[hybrid DFT (HSE06)] Zr₃Mn₂Au(1 1 0) surface in P4/mmm, film thickness 6.7 Å: magnetic moment per atom = 0.61 μB per atom
[hybrid DFT (HSE06)] Pd7InGe2 in I4/mmm: D(E) averaged from about 0.2 eV below to about 0.2 eV above EF = 0.245 states/eV per atom
[DFT (r2SCAN)] monoclinic InNbO₄(0 0 1) surface, film thickness 5.1 Å (remark: doubtful: it includes the strain energy of another functional's geometry): surface energy γ = 1.26 J m⁻²
[DFT (r2SCAN)] Hf₂ZnIn in P4/mmm (remark: doubtful): ⟨vF⟩ = 3.123 10⁵ m/s
[HSE06+SOC] WMoSSe₃, nanosheet (remark: doubtful): E_vac − E_CBM = 3.93 eV
[DFT (r2SCAN)] Ni₄Zn₃Ge(1 0 0) surface in I4/mmm, film thickness 9.6 Å: D(E) averaged from about 0.2 eV below to about 0.2 eV above EF = 0.515 states/eV per atom
[hybrid DFT (HSE06)] ferroelectric LiNbO₃ in R3c, neutral niobium monovacancy, simulation box of 40 atoms: theoretical widest band gap in the vicinity of the Fermi level = 1.392 eV, theoretical highest occupied to lowest unoccupied eigenvalue gap = 0.049 eV, net spin magnetic moment per cell = 5 μ_B, maximum local spin moment = 0.955 μ_B [experiment: undoped LiNbO3 (trigonal, R3c): band gap 4.2 eV (single crystal)]
[MACE-MPA-0 (machine-learned potential)] CrB₂(112̄0) surface in R3̄m, film thickness 5.8 Å: surface energy γ = 2.83 J m⁻²
[DFT (r2SCAN)] V₅GaGe₂ in I4/mcm: average volume per atom = 13.6 Å³/atom
[MACE-MPA-0 (machine-learned potential)] La3Sc2Ge3 in P63/mcm, neutral Ge-on-Sc antisite, 32-atom cell, from the pure elements: defect formation enthalpy ΔHf = 0.40 eV
[hybrid DFT (HSE06)] MgHgS₂(0 1 0) surface in Pmc2₁, film thickness 14.0 Å: IP = 6.83 eV
[DFT (r2SCAN)] Ca₂In₃(1 0 0) surface in Fdd2, film thickness 10.8 Å: workfunction = 3.36 eV
[r2SCAN+D4] RaGa₂SiSe₆ in P1, neutral hydrogen at an interstitial site, simulation box of 30 atoms: net spin magnetic moment per cell = 1 μ_B, maximum local spin moment = 0.342 μ_B
[PET-OMAD-S (machine-learned potential)] V₁₀Si₆C in P3̄1m, tantalum replacing vanadium (site 3 of 3), 1/20 substitution: substitution energy E_sub = -0.17 eV
[r2SCAN+SOC] In₂AsSb(1 0 0) surface in C2/m, film thickness 13.5 Å (remark: doubtful: it includes the strain energy of another functional's geometry): surface energy γ = 0.61 J m⁻²
[PET-OMat-S+D3(BJ) (machine-learned potential)] GaAl3As4 in I-42m, Zn substituting for Al (site 1 of 2), 1 in 15: substitution energy E_sub = 0.81 eV